Relaxed structures from a DFT study of Cd on Ga's site next to a vacancy of P in GaP (F-43m)

They can include metastable forms, forms that only their symmetry keeps from distorting, and reference structures, such as a clean host or a free molecule. Many lattices were held, and may come from another functional. Learned potentials proposed many of the starting structures, and made any amorphous part.

A supercell with the defect (1 Cd, 107 Ga and 107 P atoms, charge +2), relaxed in r2SCAN:
215
Lattice="0 0 16.3558 0 16.3559 0 -16.3559 0 0" pbc="T T T"
Ga -10.851 0.009 0.009
Ga -16.349 5.505 0.007
Ga -5.46 10.896 0.001
Ga -8.166 13.627 -0.001
Ga -2.739 13.617 0.033
P -1.402 4.123 1.323
P -12.233 14.953 1.325
P -9.505 1.361 1.362
P -4.103 1.367 1.366
P -12.252 4.103 1.386
P -6.814 4.097 1.365
P -14.995 6.85 1.361
P -9.535 6.821 1.371
P -4.105 6.833 1.354
P -12.259 9.541 1.365
P -6.821 9.535 1.364
P -1.368 9.547 1.364
P -4.108 12.248 1.373
P -14.99 12.251 1.366
P -9.523 12.251 1.356
P -6.808 14.988 1.364
P -1.432 14.923 1.502
Ga -10.859 2.709 2.709
Ga -5.46 2.729 2.729
Ga -13.647 5.496 2.709
Ga -8.177 5.451 2.728
Ga -2.767 5.495 2.744
Ga -10.905 8.179 2.728
Ga -5.462 8.184 2.735
Ga -0.011 8.2 2.735
Ga -13.627 10.895 2.729
Ga -8.171 10.893 2.736
Ga -2.736 10.897 2.734
Ga -10.861 13.589 2.745
Ga -5.458 13.619 2.734
Ga -0.024 13.557 2.744
Ga -8.155 16.345 2.736
Ga -2.798 16.331 2.745
Ga -0.321 3.015 3.014
Ga -13.34 16.034 3.016
P -1.401 1.324 4.123
P -12.251 1.385 4.105
P -6.814 1.365 4.097
P -14.97 4.103 4.104
P -9.546 4.087 4.088
P -4.098 4.094 4.093
P -12.269 6.809 4.087
P -6.821 6.814 4.091
P -1.368 6.827 4.094
P -14.991 9.541 4.097
P -9.542 9.535 4.091
P -4.096 9.538 4.096
P -1.371 12.231 4.126
P -12.262 12.257 4.094
P -6.817 12.259 4.097
P -15.031 14.953 4.123
P -9.528 14.987 4.095
P -4.125 14.984 4.126
Ga -16.347 0.008 5.504
Ga -13.646 2.709 5.496
Ga -8.176 2.727 5.451
Ga -2.766 2.744 5.495
Ga -10.905 5.451 5.451
Ga -5.461 5.46 5.46
Ga -0.021 5.485 5.485
Ga -13.628 8.179 5.451
Ga -8.178 8.178 5.456
Ga -2.737 8.186 5.465
Ga -10.895 10.894 5.461
Ga -5.453 10.902 5.461
Ga -0.004 10.882 5.474
Ga -13.611 13.589 5.495
Ga -8.169 13.618 5.466
Ga -2.733 13.622 5.46
Ga -10.869 16.334 5.487
Ga -5.474 16.352 5.475
P -9.534 1.37 6.822
P -4.104 1.355 6.833
P -12.268 4.087 6.81
P -6.821 4.091 6.813
P -1.368 4.094 6.826
P -14.985 6.821 6.821
P -9.544 6.812 6.812
P -4.096 6.818 6.818
P -12.265 9.534 6.813
P -6.817 9.539 6.817
P -1.369 9.535 6.83
P -15 12.251 6.833
P -9.538 12.26 6.818
P -4.091 12.264 6.824
P -12.261 14.987 6.827
P -6.82 14.986 6.83
P -1.368 14.988 6.821
P -14.994 1.361 6.85
Ga -10.905 2.727 8.179
Ga -5.462 2.735 8.184
Ga -0.011 2.736 8.2
Ga -13.628 5.451 8.179
Ga -8.178 5.456 8.178
Ga -2.737 5.465 8.186
Ga -10.9 8.177 8.178
Ga -5.454 8.183 8.183
Ga -0.004 8.181 8.18
Ga -13.62 10.893 8.184
Ga -8.173 10.901 8.183
Ga -2.729 10.908 8.188
Ga -10.89 13.618 8.187
Ga -5.448 13.626 8.189
Ga -0.001 13.627 8.189
Ga -13.619 16.345 8.2
Ga -8.174 16.351 8.181
Ga -2.728 16.354 8.189
P -12.259 1.365 9.542
P -6.82 1.364 9.536
P -1.367 1.364 9.547
P -14.991 4.097 9.541
P -9.542 4.091 9.535
P -4.096 4.097 9.538
P -12.265 6.813 9.535
P -6.817 6.818 9.539
P -1.37 6.831 9.534
P -14.992 9.535 9.535
P -9.539 9.539 9.539
P -4.091 9.545 9.545
P -12.259 12.259 9.538
P -6.811 12.265 9.545
P -1.364 12.271 9.549
P -14.992 14.988 9.547
P -9.525 14.986 9.535
P -4.085 14.991 9.549
Ga -5.459 0 10.897
Ga -13.627 2.729 10.895
Ga -8.171 2.735 10.894
Ga -2.736 2.734 10.897
Ga -10.896 5.46 10.895
Ga -5.454 5.461 10.902
Ga -0.005 5.475 10.88
Ga -13.62 8.184 10.894
Ga -8.173 8.183 10.901
Ga -2.729 8.189 10.908
Ga -10.895 10.902 10.903
Ga -5.447 10.909 10.909
Ga 0.001 10.896 10.896
Ga -13.622 13.62 10.897
Ga -8.167 13.627 10.908
Ga -2.718 13.638 10.92
Ga -10.881 16.352 10.882
Ga -0.005 16.351 10.903
P -4.108 1.373 12.248
P -1.372 4.127 12.23
P -14.983 12.248 12.248
P -12.23 14.984 12.231
P -14.989 1.367 12.253
P -9.522 1.355 12.252
P -12.263 4.094 12.258
P -6.818 4.097 12.259
P -15.002 6.833 12.251
P -9.538 6.818 12.26
P -4.092 6.825 12.264
P -12.26 9.538 12.26
P -6.811 9.545 12.265
P -1.365 9.55 12.27
P -9.532 12.264 12.265
P -4.083 12.274 12.273
P -6.806 14.991 12.271
P -1.352 15.003 12.288
Ga -2.739 0.033 13.617
Ga -10.861 2.744 13.589
Ga -5.459 2.734 13.619
Ga -0.025 2.746 13.556
Ga -13.612 5.495 13.589
Ga -8.17 5.465 13.619
Ga -2.735 5.461 13.621
Ga -10.891 8.187 13.619
Ga -5.448 8.189 13.626
Ga -0.002 8.19 13.627
Ga -13.622 10.897 13.62
Ga -8.167 10.908 13.627
Ga -2.718 10.921 13.638
Ga -16.323 13.617 13.617
Ga -10.896 13.622 13.622
Ga -5.436 13.638 13.638
Ga -13.611 16.331 13.558
Ga -8.166 16.354 13.628
P -1.434 1.505 14.922
P -14.854 14.923 14.924
P -12.233 1.324 14.954
P -6.809 1.364 14.988
P -15.033 4.123 14.954
P -9.529 4.094 14.988
P -4.126 4.127 14.983
P -12.262 6.826 14.988
P -6.821 6.831 14.986
P -1.369 6.822 14.987
P -14.992 9.547 14.988
P -9.526 9.535 14.986
P -4.086 9.55 14.991
P -12.23 12.231 14.984
P -6.807 12.271 14.991
P -1.353 12.289 15.003
P -9.535 14.988 14.988
P -4.068 15.003 15.003
Ga -13.342 3.015 16.035
Cd -0.169 16.189 16.186
Ga -8.156 2.736 16.345
Ga -2.799 2.746 16.331
Ga -10.871 5.486 16.335
Ga -13.62 8.2 16.345
Ga -13.612 13.557 16.332
Ga -5.475 5.475 16.351
Ga -8.176 8.181 16.352
Ga -2.729 8.19 16.354
Ga -10.882 10.882 16.352
Ga -0.005 10.903 16.35
Ga -5.453 16.351 16.351
